DFT results

Q: What does rev-vdW-DF2 give for AlBrI<sub>2</sub>/γ-TiAl(110) (Al-terminated) (remark: this method missed its lab check on binding energies; some starts fell apart, so it may be short-lived)?
A: The harmonic free energy of adsorption at 10 Pa (200 °C) is -0.88 eV, the harmonic free energy of adsorption at 10 Pa (300 °C) is -0.61 eV and the harmonic free energy of adsorption at 10 Pa (400 °C) is -0.34 eV.

Q: What does rev-vdW-DF2 give for Al(C2H5)2(acac) adsorbed on Al-terminated θ-CuAl2(001) (acac: acetylacetonate) (remark: this method missed its lab check on binding energies)?
A: The harmonic free energy of adsorption at 10 Pa (200 °C) is -0.43 eV, the harmonic free energy of adsorption at 10 Pa (300 °C) is -0.09 eV and the harmonic free energy of adsorption at 10 Pa (400 °C) is 0.24 eV.